DFT results

Crystal, Case, Method, Remark, Binding energy of the reactant on the surface before reaction (negative if bound) [eV], "Overall reaction energy, separated reactants to separated products [eV]", "Energy of reaction at the most favorable site found, from isolated reactants to desorbed products [eV]", "ΔE_rxn (separated reactants → adsorbed products, before desorption) [eV]"
bare monoclinic WO3(001), "etch step *W + *OH + HF(g) → *W-F + H2O(g) (HF turning OH into H2O; once the site has reacted with 1 HF), 1.08 nm² cell", r2SCAN+rVV10, not checked against measurements, -0.92, 1.24, 0.04, -0.99